First-principles data

RPBE//rev-vdW-DF2 run on elementary step HCOO* + * → HCO* + O* on Ir(100) (remark: not checked against measurements) finished: reaction energy for separately adsorbed reactants and products = 0.38 eV
HSE06-D3(BJ)//r²SCAN+rVV10 run on hydroxyl-covered (0001) face of hexagonal La₂O₃ with an areal density of 10.0 OH nm⁻², reaction O-H* + O-Zr(C5H5)(NMe2)2* → (O)2Zr(C5H5)(NMe2)* + HNMe2 (later ligand exchange; following O-H* + ZrCp(NMe2)3 → O-Zr(C5H5)(NMe2)2* + HNMe2; the grafted Zr is bonded to one O and one OH of the surface), periodic surface cell, 1.20 nm² (remark: not checked against measurements) finished: reaction energy including product desorption, at the best site found = -0.07 eV
RPBE//r²SCAN+rVV10 run on Si0.5Ge0.5(100)-(2×1), with one Cl on each dimer atom, etch step (*Ge)SiCl3 + *Ge-Cl → *Ge + *Ge + SiCl4(g) (SiCl4 leaving, with a neighbour's Cl; once the site has reacted with 2 Cl2), at the Si that starts bonded to Cl at 2.07, Cl at 2.07, Cl at 2.08, Cl at 2.68 and Ge at 2.55 Å, whose 2.55 Å bond breaks, 1.22 nm² cell (remark: not checked against measurements; includes the strain of a crowded layer; may include the relief of strain in an etched pit; one random arrangement of the alloy) finished: energy change to the adsorbed products prior to desorption = -3.88 eV
RPBE//r²SCAN+rVV10 run on hydroxylated β-Ga2O3(010), with 5.8 terminal OH and 5.8 bridging OH per nm², reaction O-H* + In(acac)3 → O-In(acac)2* + Hacac (first ligand exchange), 1.37 nm² cell (remark: not checked against measurements) finished: reaction energy after desorption of the gaseous product, relative to the separated reactants = 0.89 eV, reaction energy at the most stable site found, from separated reactants to separated products = 0.73 eV, energy change from separated reactants to products still adsorbed on the surface = 1.78 eV, desorption energy of the gaseous product = -0.89 eV
r²SCAN+rVV10 run on (101) face of α-cristobalite (SiO₂) bearing 4.9 single silanols (≡Si–OH) per square nanometre, reaction O-AlMe(OiPr)* + OH → O-Al(OiPr)(CH2)* + H2O (hydrogen abstraction by a radical; following O-H* + AlMe2(OiPr) → O-AlMe(OiPr)* + CH4; the grafted Al is bonded to one O and one OH of the surface), slab area 1.63 nm² per cell (remark: not checked against measurements) finished: ΔE from infinitely separated reactants to infinitely separated products = -0.80 eV, relative energy of the adsorbed product state before desorption (separated reactants = 0) = -1.77 eV, desorption energy of the gas-phase product = 0.97 eV
r²SCAN+rVV10//rev-vdW-DF2 run on the reaction AlH2(Me-amd)* → AlH(Me-amd)* + H* on Co(0001), Me-amd: N,N'-dimethylacetamidinate (remark: this method puts whole depositions too far uphill) finished: reaction energy for separately adsorbed reactants and products = -0.87 eV
RPBE//rev-vdW-DF2 run on elementary step CH₃CH₂CH₂CH₂* + * → CH₃CH₂CHCH₂* + H* on Rh(100) (remark: not checked against measurements) finished: reaction energy for separately adsorbed reactants and products = -0.24 eV
RPBE//rev-vdW-DF2 run on SiI₃N(C(CH₃)(NCH₃))(CH₃)* → SiI₂N(C(CH₃)(NCH₃))(CH₃)* + I* on the Co/Si-terminated CoSi₂(110) surface (remark: not checked against measurements; a lower, chelated state may have been missed) finished: reaction energy for separately adsorbed reactants and products = -2.36 eV
HSE06-D3(BJ)//r²SCAN+rVV10 with a CCSD(T) cluster correction run on Ge(110) with one F bonded to every outermost Ge atom, etch step H(g) → H (on the site's own Ge), with the surface's Ge-Ge parted (the first reaction of H• near the Ge-Ge back bond of (*Ge)(*GeF)GeF2; once the site has reacted with 1 F2), 1.36 nm^2 surface supercell (remark: not checked against measurements) finished: reaction energy with the separated reactants as the zero of energy = -1.40 eV
r²SCAN on r²SCAN+rVV10 geometries run on InGaZnO₄ in the amorphous state, reaction Zn-O + HCl → Zn-Cl + H-O of one molecule with one Zn-O bond, for cleavage of one typical 2.01 Å bond between the Zn under attack (bound to 4 O) and the departing O (bound to 2 Zn and 2 In, at 107°, 118° and 127° to that bond) (remark: the same calculation in r2SCAN+rVV10 missed its lab check on reaction energies; a learned potential made the glass; other bonds change too; the search is unsure in glasses with a metal; the molecule falls apart with no barrier; includes a lasting rearrangement of the glass) finished: reaction energy ΔE referenced to the isolated molecule and the bare glass, negative if favorable = 0.54 eV
r²SCAN+rVV10//rev-vdW-DF2 run on cleavage of adsorbed SiH₂I₂ to adsorbed SiHI₂ plus adsorbed H on Ni-terminated δ-Ni₂Si(100) (b < a < c) precovered to 22.9 Ni per nm², cell cross-section 1.05 nm^2 (remark: not checked against measurements; may include the slab's own magnetism; it may split as it lands; an adsorbed state may be short-lived) finished: reaction energy for separately adsorbed reactants and products = -1.94 eV
r²SCAN+rVV10//rev-vdW-DF2 run on the reaction SiH4* → SiH3* + H* on Si-terminated tetragonal MoSi2(112) precovered with 9.7 F per nm², 1.24 nm² cell (remark: not checked against measurements; the surface itself rearranges; may include a further rebuilding of the surface) finished: reaction energy for separately adsorbed reactants and products = -0.13 eV
RPBE//rev-vdW-DF2 run on the reaction Hf(NH2)Cp2Cl* → HfCp2(NH)Cl* + H* on Hf/N-terminated HfN(100) (remark: this method puts whole depositions too far uphill) finished: reaction energy for separately adsorbed reactants and products = -0.30 eV
RPBE//rev-vdW-DF2 run on SiH₄* → SiH₃* + H*, Ni/Si-terminated NiSi(111), 1.9 Me-amd nm⁻² precoverage, 1.54 nm² cell, Me-amd: N,N'-dimethylacetamidinate (remark: not checked against measurements; an adsorbed state may be short-lived; the layer rearranges into a higher form than its reference, and a lower one may exist; the search may have missed a lower arrangement of the layer) finished: reaction energy for separately adsorbed reactants and products = -1.31 eV
ωB97M-V//r²SCAN+rVV10 run on clean m-ZrO₂(1̄11), etch step *ZrBr + HBr(g) → *ZrBr-Br + H (on 1 O), where Br is shared with Zr (HBr splitting its H-Br bond; once the site has reacted with 1 HBr), 1.33 nm^2 surface supercell (remark: not checked against measurements; other bonds change too; the product isn't quite the equation's) finished: reaction energy with the separated reactants as the zero of energy = -1.17 eV
r²SCAN on r²SCAN+rVV10 geometries run on Ta₂O₅ in the amorphous state, reaction Ta-O + HCl → Ta-Cl + H-O of one molecule with one Ta-O bond, one typical bond, r = 1.87 Å, θ(Ta–O–Ta) = 135°, nearest neighbors of attacked Ta: 6 O, of leaving O: 2 Ta (remark: the same calculation in r2SCAN+rVV10 missed its lab check on reaction energies; a learned potential made the glass; other bonds change too; the search is unsure in glasses with a metal; the molecule splits at another bond first; the attacked bond doesn't fully break) finished: reaction energy ΔE referenced to the isolated molecule and the bare glass, negative if favorable = 1.39 eV
HSE06-D3(BJ)//r²SCAN+rVV10 run on clean anatase TiO₂(001), etch step HBr(g) → Br (on 1 Ti) + H (on 1 O), with the surface's Ti-O parted (HBr splitting its H-Br bond, starting over Ti and O), 1.28 nm^2 surface supercell (remark: not checked against measurements; the surface is metastable, as it has a lower form) finished: reaction energy with the separated reactants as the zero of energy = -2.50 eV
r²SCAN+rVV10//rev-vdW-DF2 run on reaction Ti(N(CH3)2)2Cl2* + SiCl3* → Ti(N(CH3)2)2Cl* + SiCl4* on Si-terminated C49-TiSi2(021) (axes a < c < b) (remark: this method puts whole depositions too far uphill) finished: reaction energy for separately adsorbed reactants and products = 0.83 eV
rev-vdW-DF2//r²SCAN+rVV10 run on 4H-SiC(0001̄) with every top-layer C atom bearing a single H, etch step (*Si)2CH2 → the surface without it + CH2(g) (CH2 leaving; once the site has reacted with 1 H2), 0.98 nm^2 surface supercell (remark: r2SCAN+rVV10 missed its lab check on desorption; on the hexagonally stacked one of this polytype's two terraces) finished: reaction energy with the separated products as the final state = 4.55 eV
rev-vdW-DF2 on r²SCAN+rVV10 geometries run on SiOCN glass (H atomic fraction 11%, model stoichiometry Si₄₀O₄₀N₁₈C₁₀H₁₄), reaction Si-C + H2S → Si-SH + H-C of one molecule with one Si-C bond, single representative site, bond length 1.88 Å, nearest neighbors 2 O, 1 N and 1 C for the attacked Si and 2 H and 2 Si for the leaving C, whose other bonds lie at 106°, 106° and 129° to the breaking bond (remark: the same calculation in r2SCAN+rVV10 missed its lab check on reaction energies; the glass is a bond-switching model) finished: reaction energy ΔE referenced to the isolated molecule and the bare glass, negative if favorable = 1.37 eV
rev-vdW-DF2//r²SCAN+rVV10 run on (112̄0) face of AlN, otherwise bare, reaction C2H5* + H* → C2H6(g) (recombinative desorption) at two bonded surface atoms (Al-C2H5 and N-H), slab area 1.07 nm² per cell (remark: not checked against measurements) finished: energy of reaction including desorption of the gaseous product = 0.62 eV
RPBE//r²SCAN+rVV10 run on hydrogen-passivated silicon (110) surface outside the reaction site, reaction Br* + H* → HBr(g) (recombinative desorption) at two top atoms that face each other across a trough (Si-Br and Si-H), periodic surface cell, 1.25 nm² (remark: not checked against measurements) finished: ΔE to the non-interacting products (reaction energy) = 2.62 eV, ΔEr to the adsorbed product state, prior to desorption = 2.62 eV, desorption energy of the gaseous product = 0.00 eV
rev-vdW-DF2 on r²SCAN+rVV10 geometries run on amorphous silicon oxycarbide with 9% C and no H (modelled as Si42C10O64), reaction Si-C + HBr → Si-Br + H-C of one molecule with one Si-C bond, at one 1.97 Å bond picked for a low transition state, with the attacked Si bonded to 2 O and 2 C, and the leaving C to 4 Si at angles of 84°, 104° and 129° to the bond (remark: the same calculation in r2SCAN+rVV10 missed its lab check on reaction energies; the glass is a bond-switching model) finished: reaction energy ΔE referenced to the isolated molecule and the bare glass, negative if favorable = 0.53 eV
r²SCAN+rVV10//rev-vdW-DF2 run on the reaction CH3CH2OH* + F* → CH3CH2O* + HF* on Pt(111) (remark: not checked against measurements) finished: reaction energy for separately adsorbed reactants and products = -0.08 eV
optB88-vdW//rev-vdW-DF2 run on adsorbed Si₃H₈ → adsorbed SiH₃SiHSiH₃ + adsorbed H on Co/Si-terminated CoSi(100) bearing 0.6 iPr-dad ligands per nm², 1.56 nm² cell, iPr-dad: 1,4-diisopropyl-1,4-diazabutadiene (remark: not checked against measurements; an adsorbate has partly split; an adsorbed state may be short-lived; it may split as it lands) finished: reaction energy for separately adsorbed reactants and products = -0.53 eV
RPBE//rev-vdW-DF2 run on dissociation of adsorbed CH₃CH₂I into adsorbed CH₃CHI and H on (CH₃)₃CN-precovered Mo(110) (2.9 (CH₃)₃CN per nm²), cell cross-section 1.75 nm^2 (remark: not checked against measurements) finished: reaction energy for separately adsorbed reactants and products = 1.46 eV
rev-vdW-DF2//r²SCAN+rVV10 run on a-Si₂N₂O (1.7 NH₂ nm⁻², 3.4 OH nm⁻², 3.4 NH nm⁻²), etch step (*NH)2(*O)SiF + HF(g) + HF(g) → (*NH)(*O)SiF2 + *NH2 + HF(g) (HF breaking the Si-N back bond, with a second HF as the proton's relay), starting coordination of the Si site: 1 F at 1.59 Å + 1 O at 1.64 Å + 2 N at 1.69, 1.71 Å, scissile bond 1.71 Å, A_cell = 1.18 nm² (remark: not checked against measurements; its edge-sharing tetrahedra may be unusually reactive; one patch of a glass that a learned potential made; one site of one small amorphous model; the surface is metastable, as it has a lower form) finished: relative energy of the separated products (separated reactants = 0) = -1.15 eV, relative energy of the adsorbed product state (separated reactants = 0) = -1.48 eV, desorption energy of the gas-phase product = 0.33 eV
RPBE//rev-vdW-DF2 run on the reaction CH3C(CH2)NCHCHN* → CH2C(CH2)NCHCHN* + H* on Al-terminated NiAl(100) (remark: not checked against measurements) finished: reaction energy for separately adsorbed reactants and products = -0.41 eV
rev-vdW-DF2 run on dissociation of adsorbed HI into adsorbed H and I on Ru(0001) with 6.9 preadsorbed CH₃ per nm², cell cross-section 1.02 nm^2 (remark: not checked against measurements) finished: reaction energy for separately adsorbed reactants and products = -2.12 eV
rev-vdW-DF2 run on reaction Zr(CH3O)(MeCp)2(CH3)* → Zr(MeCp)2(CH3)* + CH3O* on Si-terminated ZrSi2(021) (axes c < a < b) (remark: this method puts whole depositions too far uphill) finished: reaction energy for separately adsorbed reactants and products = -0.59 eV
rev-vdW-DF2 run on the reaction SiH3Cl* → SiH2Cl* + H* on Si-terminated Mo3Si(110) precovered with 3.7 PF3 per nm², 1.35 nm² cell (remark: not checked against measurements; the layer rearranges into a higher form than its reference, and a lower one may exist) finished: reaction energy for separately adsorbed reactants and products = -0.11 eV
rev-vdW-DF2//r²SCAN+rVV10 run on fluorinated Y₂O₃(111) surface of the bixbyite phase at a F coverage of 3.1 nm⁻², ligand transfer F* + AlCl(CH3)2 → CH3* + AlFCl(CH3), which hands CH3 to a top Y atom (originally bonded to 3 O and 3 F), 1.94 nm^2 surface supercell (remark: not checked against measurements; the ligand ends on another atom) finished: ΔEr from isolated reactants to desorbed products = 0.92 eV